HSE06 ΔSCF on r2SCAN+rVV10 geometries predicts that a C atom (bonded to 4 F) of intact adsorbed CF4 on monoclinic HfO2 with a fluorinated (001) face carrying bridging fluorine at an areal density of 7.6 nm⁻² (0.95 nm⁻² coverage) (remark: its lab check passed, but had no case like this; one of several forms of this termination; the surface is metastable, as it has a lower form) has a BE(C 1s) relative to E_vac of the surface prior to adsorption (single-line experimental calibration) of 301.70 eV.

PBEsol ΔSCF on r2SCAN+rVV10 geometries gives a C atom (bonded to 3 H and C; one of 4 alike) of intact adsorbed Hf(NEtMe)4 on bare β-Si3N4(0001) (coverage 0.67 per nm²) (remark: its lab check passed, but had no case like this; the surface is metastable, as it has a lower form; partly dissociated, with a bond stretched by over 18%) a BE(C 1s) relative to E_vac of the surface prior to adsorption (single-line experimental calibration) of 290.44 eV.

PBEsol ΔSCF on r2SCAN+rVV10 geometries predicts that a C atom (in C2H6Ga; bonded to 2 H, C and Ga) of the adsorbed product of the step O-GaEt2* → O-GaHEt* + CH2=CH2 (earlier: GaEt3 binds at O-H and loses Et as C2H6) on silanol-terminated SiO2 (α-cristobalite, (101) face) with 4.9 single ≡Si–OH sites per nm² (0.61 nm⁻² coverage) (remark: its lab check passed, but had no case like this; the product may have lower forms) has a BE(C 1s) relative to E_vac of the surface prior to adsorption (single-line experimental calibration) of 289.64 eV.

RPBE ΔSCF on r2SCAN+rVV10 geometries predicts that a C atom (bonded to H, 2 C and Co; C-C 1.46 Å, C-Co 2.11 Å) of intact adsorbed CoCp2 on bare Ru(0001) slab (0.99 nm⁻² coverage) (remark: its lab check passed, but had no case like this; may be in another magnetic state) has a C 1s core-level binding energy relative to EF (calibrated against one experimental peak) of 285.00 eV.

r2SCAN ΔSCF on r2SCAN+rVV10 geometries gives a C atom (in C16H41N4Ta; bonded to 3 H and C; one of 9 alike) of reacted Ta(NtBu)(NEt2)3 (turned into C16H41N4Ta (with H2 from the slab, on O)) on amorphous Al2O3 with a surface OH density of 7.2 nm⁻² (0.45 nm⁻² coverage) (remark: its lab check passed, but had no case like this; one small patch, and a learned potential made the glass; the surface is metastable, as it has a lower form; other products may be lower) a BE(C 1s) relative to E_vac of the surface prior to adsorption (single-line experimental calibration) of 289.75 eV.

PBEsol ΔSCF on r2SCAN+rVV10 geometries gives a C atom (bonded to 3 H and N, and to W of the surface) of intact adsorbed Ta(NMe2)5 on bare W(110) slab (0.88 nm⁻² coverage) (remark: its lab check passed, but had no case like this; partly dissociated, with a bond stretched by over 18%; at best metastable, as a reacted form is lower) a C 1s core-level binding energy relative to EF (calibrated against one experimental peak) of 285.29 eV.

r2SCAN ΔSCF on r2SCAN+rVV10 geometries gives a C atom (bonded to O and Co; one of 2 alike) of intact adsorbed CoCp(CO)2 on clean (101)-oriented anatase-type TiO2 surface (0.86 nm⁻² coverage) (remark: its lab check passed, but had no case like this; less sure, as electrons probably drifted into a level that the hole pulls down) a BE(C 1s) relative to E_vac of the surface prior to adsorption (single-line experimental calibration) of 292.71 eV.